Computed values

## one bismuth atom on an unsupported, defect-free monolayer of 1H-TaS2, landing site, 48 atoms in the sheet supercell
rev-vdW-DF2 results
E_vac − EF on the atom's side: 5.13 eV

## free-standing pristine graphene, at 2% biaxial tension
r²SCAN+rVV10 results
work function: 4.44 eV

## TiN(111), with a full layer of O in the places of the next N, after adsorbing 3.2 F per nm², in-plane supercell area: 0.93 nm2
RPBE//r²SCAN+rVV10 results
remark: a rebuilt layer, which a real surface needn't reach
Φ: 5.67 eV
Φ(modified) − Φ(unmodified): 0.30 eV

## initially bare Cu(100), after adsorbing 7.9 H per nm², 1.01 nm² cell
RPBE//r²SCAN+rVV10 results
remark: a rebuilt layer, which a real surface needn't reach; r2SCAN+rVV10 missed its lab check on level shifts
Φ: 4.48 eV
Φ(modified) − Φ(unmodified): 0.14 eV

## W (No. 229), suspended (110)-oriented film, 1.79 nm in thickness,, 8-layer slab
RPBE on rescaled r²SCAN geometries results
remark: this method missed its lab check on elements' work functions
work function Φ: 4.66 eV

## Os (No. 194), suspended 0.63 nm diameter [2-1-10]-oriented nanowire, 6-atom repeat unit
r²SCAN results
remark: this method missed its lab check on elements' work functions
work function Φ: 4.80 eV

## Co (No. 225), suspended (111)-oriented film, 0.2 nm in thickness,, 1 monolayer
RPBE on rescaled PBEsol geometries results
remark: this method missed its lab check on elements' work functions
work function Φ: 4.80 eV

## initially bare Mo(110), after adsorbing 10.7 Br per nm², 0.84 nm² cell
RPBE//r²SCAN+rVV10 results
remark: r2SCAN+rVV10 missed its lab check on level shifts
Φ: 4.82 eV
Φ(modified) − Φ(unmodified): 0.43 eV

## B adatom overlayer on Rh(211), periodic surface cell of 1.07 square nanometres
rev-vdW-DF2 results
remark: the surface itself rearranges
work function Φ at 3.7 nm⁻²: 5.25 eV
layer-averaged Bader charge of the adsorbates at a surface density of 3.7 nm⁻²: 0.22 e
work function Φ at 9.4 nm⁻²: 5.17 eV
layer-averaged Bader charge of the adsorbates at a surface density of 9.4 nm⁻²: 0.28 e
work function Φ at 10.3 nm⁻²: 5.19 eV
layer-averaged Bader charge of the adsorbates at a surface density of 10.3 nm⁻²: 0.27 e

## an adlayer of CN on Ni/Si-terminated NiSi(010) (axes b < a < c), 1.16 nm² cell
rev-vdW-DF2 results
remark: the surface itself rearranges; may be far too high, as forms that rebuild the surface were set aside
work function Φ at 13.9 nm⁻²: 8.33 eV
layer-averaged Bader charge of the adsorbates at a surface density of 13.9 nm⁻²: -1.17 e

## RuAl (No. 221), suspended (111)-oriented film, 0.78 nm in thickness,, 9 atomic layers thick, Al-terminated top and bottom, top side covered with 6.5 ordered O adatoms per nm²
PBEsol on rescaled r²SCAN geometries results
remark: this method missed its lab check on elements' work functions
mean work function φ (upper and lower surfaces): 5.17 eV

## ruthenium (0001) surface with adsorbed AlF, periodic surface cell of 1.02 square nanometres
rev-vdW-DF2 results
work function Φ at 13.8 nm⁻²: 5.18 eV
work function Φ at 14.7 nm⁻²: 4.64 eV
work function Φ at 15.7 nm⁻²: 4.24 eV
layer-averaged Bader charge of the adsorbates at a surface density of 15.7 nm⁻²: 1.21 e

## Ru lattice-matched in-plane to an Ta(110) substrate, 3 ML thick
r²SCAN+rVV10 results
Φ: 4.58 eV
nearest-neighbor distance from the first layer to substrate Ta: 2.62 Å
first-layer Bader charge per atom: -0.47 e
top-layer spin magnetic moment per atom (Hirshfeld, absolute value): 0.91 μ_B
top-layer d-band center, εd − EF: -1.34 eV

## adsorbed NH2 layer on N-terminated ε-phase TaN(10-11), periodic surface cell of 1.12 square nanometres
rev-vdW-DF2 results
remark: at best metastable in rev-vdW-DF2; a forced packing, past saturation
work function Φ at 14.3 nm⁻²: 2.39 eV
layer-averaged Bader charge of the adsorbates at a surface density of 14.3 nm⁻²: -0.42 e

## an adlayer of PF3 on Al/Ni-terminated NiAl(110), 0.94 nm² cell
rev-vdW-DF2 results
remark: the surface itself rearranges; a forced packing, past saturation
work function Φ at 6.4 nm⁻²: 5.34 eV
layer-averaged Bader charge of the adsorbates at a surface density of 6.4 nm⁻²: -0.12 e

## atomic F adlayer on Al-terminated Al3Ti(110), periodic surface cell of 1.4 square nanometres
rev-vdW-DF2 results
remark: the surface itself rearranges; may be far too high, as forms that rebuild the surface were set aside
work function Φ at 15.0 nm⁻²: 4.84 eV
layer-averaged Bader charge of the adsorbates at a surface density of 15.0 nm⁻²: -0.92 e
work function Φ at 18.6 nm⁻²: 4.45 eV
layer-averaged Bader charge of the adsorbates at a surface density of 18.6 nm⁻²: -0.92 e